DFT results

formula, system, functional, largest carbon–cobalt–silicon bond angle [degrees]
gaseous Co(SiH3)(CO)4, name: tetracarbonyl(silyl)cobalt, ωB97X-D3(BJ), 180